Rb2KZrOF5 (I4mm) by r2SCAN meta-GGA -> in-plane electron effective mass m*$_{ab}$ 0.55 m0, electron effective mass along c 0.54 m0